First-principles data

DFT (PBEsol) gives Cr₂NiCu (P4/mmm, no. 123) a lattice parameter a of 3.418 angstrom, a c-axis length of 3.815 angstrom, a mass per unit volume of 8.428 g cm⁻³ and an average nearest-neighbor distance of 2.417 angstrom.
DFT (PBEsol) predicts that FePd₂Ni₅ (I4/mmm, no. 139) (at 3 GPa) has a lattice parameter a of 3.628 angstrom, a c-axis length of 13.93 angstrom, a mass per unit volume of 10.19 g cm⁻³, an average nearest-neighbor distance of 2.461 angstrom, a smallest first-neighbour distance of iron of 2.427 angstrom and a d_max from Fe to its first coordination shell of 2.565 angstrom.
SevenNet-l3i5 (machine-learned potential) predicts that Ba₄Hf₃SnO₁₂ (P4/mmm, no. 123) has a formation energy per atom of -3.09 eV/atom.
r2SCAN meta-GGA predicts that Zn₂Hg₂SSe₃ (P3m1, no. 156) has a formation energy per atom of -0.52 eV/atom.
DFT (PBEsol) gives Zr₃Rh₂PdAl₃ (P-62m, no. 189) a formation energy per atom of -0.85 eV/atom.
r2SCAN meta-GGA gives Ba₆MgPbO₂ (Fm-3m, no. 225) (+2% biaxial strain in the (001) plane) a mass per unit volume of 5.215 g cm⁻³, an average nearest-neighbor distance of 2.999 angstrom, a smallest first-neighbour distance of barium of 2.715 angstrom, a d_max from Ba to its first coordination shell of 2.823 angstrom and a relative change in the (001) interplanar spacing of -1.896 %.
HSE06+D3(BJ) gives NbWMoS6 (P3m1) (-1.5% uniaxial strain along [11-20]) an average volume per atom of 16.8 Å3/atom.
GFN1-xTB (tight binding) gives ZrPd₈ (I4/mmm, no. 139) an average volume per atom of 16.6 Å3/atom.
r2SCAN meta-GGA gives La₅Ag₄Cd (P4/mmm, no. 123) (+2% biaxial strain in the (001) plane, other dimensions held) an average nearest-neighbor distance of 3.353 angstrom, a smallest first-neighbour distance of silver of 3.340 angstrom and a d_max from Ag to its first coordination shell of 3.368 angstrom.
AM05 gives Na₃LiB₄C₄ (P-6m2, no. 187) (remark: doubtful: it includes the strain energy of another functional's geometry) a formation energy per atom of -0.05 eV/atom.
r2SCANh predicts that SrNiSb₂O₆ (R3, no. 146) (on the lattice of SrPdSb2O6) has a largest atomic spin magnetic moment of 1.714 Bohr magnetons.
rev-vdW-DF2 gives HI₃ (P2₁/m, no. 11) (at 6 GPa) an average volume per atom of 26.5 Å3/atom.
PET-OMat-S (machine-learned potential) gives TaAu₂ (Immm, no. 71) an average volume per atom of 17.5 Å3/atom.
r2SCAN meta-GGA predicts that InAlS3 (P63/mmc) (+2% biaxial strain in the (10-10) plane) (remark: doubtful) has a hole eff. mass (directional harmonic avg.) of 0.857 mₑ.
HSE06 hybrid DFT predicts that PtPdAgGa (P4mm, no. 99) (remark: without LO-TO splitting) has a maximum zone-center phonon frequency (no LO-TO splitting) of 223 1/cm.
HSE06 hybrid DFT predicts that KCaTa2O6 (Fm-3m) (on the lattice of KBaTa2O6) has an electronic DOS in a window of about ±0.2 eV centered on the Fermi energy of 0.141 states/eV per atom.